Task: estimate the DFT-PBEsol result for Re substituting for Mo in a sheet of MoS2 (8.33% Re).
Answer: height between the outermost atoms 3.107 Å, mean distance from the doped site to its 6 nearest neighbours 2.369 Å and change in area per atom 0.819 %

Q: What does rVV10 give for ScGe2SbTe5 (P3m1)?
A: The computed widest gap near the Fermi level is 0.426 eV and the computed gap between filled and empty levels is 0.426 eV.

Task: estimate the DFT-PBE result for β-Co(111) surface (4.0 Å film) (remark: doubtful: it includes the strain energy of another functional's geometry).
Answer: surface energy 2.19 J/m2
When Co (Fm-3m) is measured, the mean surface energy is 2.282 J/m² (high temperature, near melting point).

Task: estimate the DFT (LDA) result for FeB4 (Pnnm).
Answer: density of states within about 0.2 eV of the Fermi level 0.314 states/eV per atom

Task: estimate the DFT-PBE result for SnSiC2 (P3m1).
Answer: static permittivity 12.2

Task: estimate the PET-OMat-S (machine-learned potential) result for ordered FeSe0.5Te0.5 (P-6m2).
Answer: bulk modulus 60 GPa

Q: What does PBE+D3(BJ) give for a freestanding sheet of VAsO5 (P-1) (2 layers)?
A: The mean distance to the nearest neighbour is 1.678 Å, the height between the outermost atoms is 10.16 Å and the mean spacing of the layers is 5.776 Å.

Task: estimate the DFT (r2SCAN) result for a neutral Li vacancy in LiCoAs (P4/nmm) (24-atom cell).
Answer: density of states within about 0.4 eV of the Fermi level 0.619 states/eV per atom

Q: What does DFT-PBE give for the (11-20) surface of Ag2In (R-3m) (7.8 Å film)?
A: The density of states within about 0.2 eV of the Fermi level is 0.331 states/eV per atom.

Task: estimate the DFT-PBEsol result for the (11-20) surface of Si2GeSn (R3m) (6.1 Å film, hydrogen-capped).
Answer: distance between the film's outermost nuclei other than H 4.290 Å and shortest distance between two atoms other than H 2.359 Å

Task: estimate the DFT-PBE result for CsW3O9 (P6/mmm).
Answer: density of states within about 0.4 eV of the Fermi level 0.121 states/eV per atom

Q: What does AM05 give for W2CoNi (Pmmm)?
A: The density of states within about 0.2 eV of the Fermi level is 0.681 states/eV per atom and the mean Fermi velocity is 3.875 10⁵ m/s.

Q: What does r2SCAN+rVV10 give for the neutral point defect Sn(i) in SnSSe (Imma) (24-atom cell, from the pure elements) (remark: doubtful: it includes the strain energy of another functional's geometry)?
A: The defect formation energy is 0.35 eV.

Q: What does DFT-PBE give for a neutral Al vacancy in Al4As3P (P-43m) (32-atom cell, from the pure elements) (remark: doubtful: it includes the strain energy of another functional's geometry)?
A: The defect formation energy is 4.24 eV.

Q: What does PBE+D3 give for a freestanding sheet of alpha-SnO (P4/nmm) (4 layers)?
A: The electron affinity is 3.95 eV.
As measured, SnO (P4/nmm) has an electron affinity of 3.8 eV (printed film about 4 nm thick, UPS).

Q: What does LAK give for the neutral point defect Sn(Li) (site 1 of 6) in Li7Sn2 (Cmmm) (36-atom cell)?
A: The density of states within about 0.4 eV of the Fermi level is 0.218 states/eV per atom.